We ran DFT (PBEsol) on intermetallic MnCuCd2 (P4/mmm) (+1.2% biaxial strain parallel to (001)) and found that its D(E) averaged from about 0.2 eV below to about 0.2 eV above EF is 0.638 states/eV per atom, its spin polarisation in the vicinity of the Fermi level is -52.96 % and its largest local magnetic moment (spin contribution) is 3.811 Bohr magnetons.

We ran DFT (r2SCAN) on zinc tin oxide (ZnSnO3) (R32) (at 5 GPa) and found that its atomic volume is 11.1 Å³/atom.

When titanium vanadium molybdenum nitride (Ti2V3MoN6) (P3m1) (at 15 GPa) is calculated with DFT (PBE), the a-axis length is 2.901 Å, the cell length c is 14.54 Å, the crystal density is 6.715 g/cm^3, the mean distance to the closest neighbouring atom is 2.050 Å, the shortest V–neighbor distance in the first coordination shell is 2.005 Å and the d_max from V to its first coordination shell is 2.074 Å.

When niobium molybdenum selenide (Nb3MoSe8) (Pmm2) (+3% biaxial strain parallel to (010)) is calculated with rev-vdW-DF2, the d_max from Mo to its first coordination shell is 2.584 Å and the out-of-plane strain ε⊥ for the (010) orientation is -1.462 %.

We ran DFT (PBE) on Nb4ZrCN4 (R3m) (at 7.5 GPa) and found that its D(E) averaged from about 0.2 eV below to about 0.2 eV above EF is 0.452 states/eV per atom.

We ran DFT (PBEsol) on a freestanding sheet of Sb4Ga2Se6Te3 (remark: doubtful) and found that its electron affinity χ is 4.53 eV.

We ran PET-OMAD-S+D3(BJ) (machine-learned potential) on Ge5SiN8 (R-3m) (-2.4% uniaxial deformation along [1-100]) and found that its ΔE vs. the undeformed cell is 8.086 meV atom⁻¹ and its uniaxial stress (tension positive) is -11.45 GPa.

When Mg2TiGeO6 (R3) (+1.5% biaxial strain parallel to (0001)) is calculated with MACE-MPA-0 (machine-learned potential), the ΔE vs. the undeformed cell is 5.636 meV atom⁻¹ and the average in-plane normal stress (+ tensile, − compressive) is 5.736 GPa.

We ran PBE+U on Li3Co3AgO6 (P1) and found that its largest local magnetic moment (spin contribution) is 2.680 Bohr magnetons.

When tantalum silicide (Ta3Si5) (P4/mmm) is calculated with DFT (PBE), the D(E) averaged from about 0.2 eV below to about 0.2 eV above EF is 0.775 states/eV per atom.

When a freestanding sheet of hafnium vanadium sulfide (HfVS4) is calculated with DFT (PBEsol), the magnetization M is 0.17 μ_B/atom.

We ran DFT (PBE) on TaAsCl (P63mc) and found that its D(E) averaged from about 0.4 eV below to about 0.4 eV above EF is 0.551 states/eV per atom.

When a freestanding sheet of V2Se3Te (+1.2% in-plane biaxial strain) is calculated with DFT (PBE) (remark: doubtful), the IP is 5.17 eV.

As measured, unstrained ZrNiSn (half-Heusler, F-43m) has a shear modulus of 75.1 GPa (isotropic polycrystal, printed as c44, RUS) and a Young's modulus of 214 GPa (polycrystal, PECS sintered, RUS). We ran DFT (PBEsol) on intermetallic ZrNiSn (F-43m) (at the lattice parameters of ZrPtSn) and found that its GH is 56.25 GPa, its isotropic Young's modulus in the Voigt–Reuss–Hill (VRH) scheme is 133.7 GPa, its elastic stiffness constant C11 is 152.9 GPa, its elastic stiffness constant C12 is 30.76 GPa and its elastic stiffness constant C44 is 53.25 GPa.

We ran DFT (PBE) on intermetallic Li2RhIn (F-43m) and found that its D(E) averaged from about 0.2 eV below to about 0.2 eV above EF is 0.372 states/eV per atom and its average vF is 7.327 10⁵ m/s.

When Mo2SSe2Te (P3m1) is calculated with PBE+D3(BJ), the a-axis length is 3.298 Å, the cell length c is 12.79 Å, the crystal density is 7.024 g/cm^3, the mean distance to the closest neighbouring atom is 2.521 Å, the shortest Te–neighbor distance in the first coordination shell is 2.708 Å and the d_max from Te to its first coordination shell is 2.708 Å.